Calculated properties

compound  case  method  remark  result
the reaction Ir(CH2CHCHCH2)* → Ir* + CH2CHCHCH2* on Ir(211)  -  RPBE//rev-vdW-DF2  the barrier may be too low, as DFT didn't follow the whole path; the saddle is mainly another motion than the bond's breaking  reaction barrier measured from the adsorbed reactant 1.03 eV
tetragonal rutile SnO2  Bi(Sn), q = -1  r2SCAN  such values missed their lab check, which had only other elements  initial-state Sn 3d core-level binding-energy shift relative to the perfect crystal, averaged over 2 atoms 3.3 Å from the defect center -0.54 eV; initial-state Sn 3d core-level binding-energy shift relative to the perfect crystal, averaged over 3 atoms 3.8 Å from the defect center -0.35 eV
freestanding (111)-oriented HfO2 thin film 5 cation layers thick, cut from the ferroelectric orthorhombic Pca2_1 phase  polar axis c, in-plane lattice relaxed, with areas as cut, with 1 × (OH⁻ added on the positive face and H⁺ added on the negative face) per 45 Å² cell  r2SCAN+rVV10  the same calculation in HSE06 missed its lab check; sensitive to the arrangement of H; the k-mesh can miss a band edge  ionisation energy from the bulk band edge (polarisation's positive face) 6.63 eV; depth of the bulk valence band maximum below the vacuum level of the negative polar face 6.59 eV
the reaction SiH3N(CH3)2* → SiH2N(CH3)2* + H* on Si-terminated NiSi2(111)  -  harmonic transition-state theory on optB88-vdW//rev-vdW-DF2  the same calculation in rev-vdW-DF2 missed its lab check on barriers  decadic logarithm of the forward rate coefficient in s⁻¹ at 200 °C 8.9; decadic logarithm of the forward rate coefficient in s⁻¹ at 300 °C 9.4; decadic logarithm of the forward rate coefficient in s⁻¹ at 400 °C 9.7; log10 of the reverse reaction rate per site in s⁻¹ at unit coverages and 300 °C 6.0; reactive sticking coefficient at 300 °C (log10) -1.0